DFT results

We ran MACE-MPA-0 (machine-learned potential) on Hf substituting for Zr (11-fold site) in Zr6Bi2As [P31m] (1 in 18) and found that its substitutional energy is 0.32 eV. We ran GGA-PBEsol on LiPVO4F [P-1] and found that its electronic density of states near the Fermi level (within about 0.4 eV) is 0.391 states/eV per atom, its electron spin polarization in an energy window around E_F is 100 % and its largest on-site spin moment is 1.645 Bohr magnetons. When Cu4SnSiSe2Te4 [Cm] is calculated with PBEsol+D3, the electronic density of states near the Fermi level (within about 0.4 eV) is 0.262 states/eV per atom and the energy of mixing ΔE_mix (reference states: Cu2SiSeTe2 and Cu2SnSeTe2, both in space group Cmc21) is 2.728 meV atom⁻¹. When a neutral Hf-on-Cu antisite (HfCu) in HfNiCuIn [P-3m1] (32-atom cell) is calculated with r²SCAN, the average nearest-neighbor outward relaxation at the defect site is 0.079 Å and the maximum displacement of a host atom from its unrelaxed position is 0.218 Å. We ran GGA-PBEsol on FeCo5Al4 [P4/mmm] and found that its ΔE_f is -0.49 eV/atom. We ran HSE on hcp Ag [P63/mmc] and found that its electronic density of states near the Fermi level (within about 0.4 eV) is 0.239 states/eV per atom. We ran r²SCAN on Sc3In2AlN6 [P2/m] and found that its theoretical largest gap near E_F is 1.386 eV and its theoretical energy gap between occupied and unoccupied states is 1.386 eV. When N on the S site (NS) (next to 3 Hf) in HfSn2S2Se4 [P3m1] (1 in 8) is calculated with HSE06+D3(BJ) (remark: doubtful: a missing or small moment may come from starting with too little spin, or none), the theoretical largest gap near E_F is 1.174 eV, the total spin magnetic moment of the cell is 0.000 Bohr magnetons and the largest on-site spin moment is 0.000 Bohr magnetons. We ran HSE on Ga substituting for Cd (site 2 of 3) in MgCd3Te4 [Cm] (1 in 12) (remark: doubtful) and found that its theoretical largest gap near E_F is 0.961 eV, its total spin magnetic moment of the cell is 0.500 Bohr magnetons and its largest on-site spin moment is 0.130 Bohr magnetons. We ran GGA-PBEsol on Se on the I site (SeI) (site 2 of 3) in La6Ge3I5 [P-1] (1 in 10) and found that its electronic density of states near the Fermi level (within about 0.4 eV) is 0.275 states/eV per atom. When Ti on the Nb site (TiNb) in Nb2Rh9Zn [P4/mmm] (12.5% Ti) is calculated with GGA-PBEsol, the electronic density of states near the Fermi level (within about 0.4 eV) is 0.869 states/eV per atom. We ran rev-vdW-DF2 on a (0001) surface slab of NbRu3 (about 9 Å thick, with Pt for the outermost Ru) and found that its work function φ is 5.45 eV. When Pb on the Ge site (PbGe) (site 3 of 3) in Rh4Ge3Si [Pm] (1 in 12) is calculated with MACE-MPA-0 (machine-learned potential), the substitutional energy is 1.44 eV. When a neutral Sr vacancy (site 1 of 2) in Sr3Fe2SnO9 [P-3] (45-atom cell) is calculated with HSE, the electronic density of states near the Fermi level (within about 0.4 eV) is 0.124 states/eV per atom, the electron spin polarization in an energy window around E_F is 68.80 %, the total spin magnetic moment of the cell is 22 Bohr magnetons and the largest on-site spin moment is 3.489 Bohr magnetons. When a neutral Ge-site vacancy (VGe) in a sheet of germanium(II) telluride (32-atom cell) is calculated with HSE, the theoretical largest gap near E_F is 1.909 eV and the theoretical energy gap between occupied and unoccupied states is 0.000 eV. When the (10-10) surface plane of Nb2V3Al [P6_3/mmc] (8.4 Å film) is calculated with GGA-PBEsol, the electronic density of states near the Fermi level (within about 0.2 eV) is 1.192 states/eV per atom.